Within PBEsol, harmonic, LaIrGe3 (I4mm) (element: La) is found to have a single-axis r.m.s. vibration amplitude of lanthanum at 298 K calculated with the PBEsol functional of 0.086 Å.